DFT results

At the r²SCAN+rVV10 level, InGa<sub>3</sub>Se<sub>3</sub>S (space group P3m1, #156) (at 4 GPa) shows a softest optical mode frequency at q = 0 (negative if unstable) of 32.43 cm-1.
According to PET-OMat-S (machine-learned potential), RbNiCl<sub>3</sub> (space group P6<sub>3</sub>/mmc, #194) has a softest optical mode frequency at q = 0 (negative if unstable) of 19.05 cm-1.
At the PET-OMat-S (machine-learned potential) level, Co<sub>2</sub>Pt<sub>2</sub>SiGe (space group P3m1, #156) shows a softest optical mode frequency at q = 0 (negative if unstable) of 91.62 cm-1.
According to PET-OMat-S+D3(BJ) (machine-learned potential), LaAsO<sub>4</sub> (space group I4<sub>1</sub>/amd, #141) (at 4 GPa) has a softest optical mode frequency at q = 0 (negative if unstable) of 38.55 cm-1.
According to PBEsol, NaCdSb (space group Pnma, #62) (-0.8% (001) biaxial strain) has a softest optical mode frequency at q = 0 (negative if unstable) of 34.77 cm-1.
At the PET-OMat-S (machine-learned potential) level, ZrFe6Si6 (space group P6/mmm) (remark: not the ground state) shows a softest optical mode frequency at q = 0 (negative if unstable) of 134.4 cm-1.
At the PBEsol level, BaAl<sub>4</sub> (space group I4/mmm, #139) (at 2 GPa) shows a softest optical mode frequency at q = 0 (negative if unstable) of 82.09 cm-1.
At the PET-OMat-S (machine-learned potential) level, a nanosheet of Al<sub>2</sub>TeSe shows a softest optical mode frequency at q = 0 (negative if unstable) of 29.47 cm-1.